## m-Hf0.5Zr0.5O2 (space group P21/c) with substitutional La at 6.25% of cation sites and H at 3.12% of anion sites, stress-free, one quasi-random Hf15Zr15La2O62H2 cell
HSE06 on r2SCAN+rVV10 geometries results
remark: not checked against measurements
highest filled level relative to the polar Pca21 phase's (aligned at the anions): -0.04 eV
lowest empty level relative to the polar Pca21 phase's (aligned at the anions): -0.15 eV

## yttrium- and tungsten-codoped HfO2, space group Pbcn (No. 60), cation-site fractions 6.25% Y and 3.12% W, stress-free, one quasi-random Hf29Y2WO64 cell
HSE06 on r2SCAN+rVV10 geometries results
remark: not checked against measurements
highest filled level relative to the polar Pca21 phase's (aligned at the anions): -0.35 eV
lowest empty level relative to the polar Pca21 phase's (aligned at the anions): 0.24 eV

## antipolar orthorhombic (Pbca) HfO2 with Y on 3.12% of the cation sites and V on 3.12% of the cation sites, stress-free, one quasi-random Hf30YVO64 cell
HSE06 on r2SCAN+rVV10 geometries results
remark: not checked against measurements
highest filled level relative to the polar Pca21 phase's (aligned at the anions): -0.16 eV
lowest empty level relative to the polar Pca21 phase's (aligned at the anions): -0.11 eV

## antipolar orthorhombic (Pbca) HfO2 with Ba on 6.25% of the cation sites and Ta on 12.5% of the cation sites, stress-free, one quasi-random Hf26Ta4Ba2O64 cell
HSE06 on r2SCAN+rVV10 geometries results
remark: not checked against measurements
highest filled level relative to the polar Pca21 phase's (aligned at the anions): 0.03 eV
lowest empty level relative to the polar Pca21 phase's (aligned at the anions): -0.09 eV

## tetragonal (P42/nmc) ZrO2 with Tm on 18.8% of the cation sites and compensating vacancies on 4.69% of the O sites, stress-free, one quasi-random Zr26Tm6O61 cell
HSE06 on r2SCAN+rVV10 geometries results
remark: not checked against measurements; the polar phase is strongly distorted; nearer to cubic than to tetragonal; 4f levels left out
highest filled level relative to the polar Pca21 phase's (aligned at the anions): 0.01 eV
lowest empty level relative to the polar Pca21 phase's (aligned at the anions): 0.30 eV

## antipolar Pbca ZrO2 co-doped with 3.12% Y and 3.12% Gd on the cation sublattice and charge-compensated by 1.56% vacancies on the O sublattice, stress-free, one quasi-random Zr30YGdO63 cell
HSE06 on r2SCAN+rVV10 geometries results
remark: not checked against measurements; 4f levels left out
highest filled level relative to the polar Pca21 phase's (aligned at the anions): -0.10 eV
lowest empty level relative to the polar Pca21 phase's (aligned at the anions): 0.02 eV

## tetragonal (P42/nmc) ZrO2 co-doped with La on 6.25% and Sc on 6.25% of the cation sites, with compensating vacancies on 3.12% of the O sites, stress-free, one quasi-random Zr28La2Sc2O62 cell
HSE06 on r2SCAN+rVV10 geometries results
remark: not checked against measurements; a more distorted form of the stress-free polar phase is lower; the tetragonal cell is distorted, and is tetragonal only on average
highest filled level relative to the polar Pca21 phase's (aligned at the anions): -0.17 eV
lowest empty level relative to the polar Pca21 phase's (aligned at the anions): 0.39 eV

## non-polar orthorhombic (Pbcn) Hf0.75Zr0.25O2 with Sc on 12.5% of the cation sites and compensating vacancies on 3.12% of the O sites, stress-free, one quasi-random Hf21Zr7Sc4O62 cell
HSE06 on r2SCAN+rVV10 geometries results
remark: not checked against measurements
highest filled level relative to the polar Pca21 phase's (aligned at the anions): -0.40 eV
lowest empty level relative to the polar Pca21 phase's (aligned at the anions): -0.41 eV

## antipolar orthorhombic (Pbca) ZrO2 with Y on 3.12% of the cation sites and H on 1.56% of the anion sites, stress-free, one quasi-random Zr31YO63H cell
HSE06 on r2SCAN+rVV10 geometries results
remark: not checked against measurements
highest filled level relative to the polar Pca21 phase's (aligned at the anions): -0.10 eV
lowest empty level relative to the polar Pca21 phase's (aligned at the anions): -0.18 eV

## antipolar Pbca-Hf0.25Zr0.75O2 with 6.25% of the host cations replaced by calcium and 3.12% of the oxygen sites left vacant to compensate, stress-free, one quasi-random Zr23Hf7Ca2O62 cell
HSE06 on r2SCAN+rVV10 geometries results
remark: not checked against measurements
highest filled level relative to the polar Pca21 phase's (aligned at the anions): -0.12 eV
lowest empty level relative to the polar Pca21 phase's (aligned at the anions): 0.01 eV

## antipolar orthorhombic (Pbca) Hf0.25Zr0.75O2 doped with 3.12 cat.% Ti, stress-free, one quasi-random Zr24Hf7TiO64 cell
HSE06 on r2SCAN+rVV10 geometries results
remark: not checked against measurements
highest filled level relative to the polar Pca21 phase's (aligned at the anions): -0.12 eV
lowest empty level relative to the polar Pca21 phase's (aligned at the anions): -0.06 eV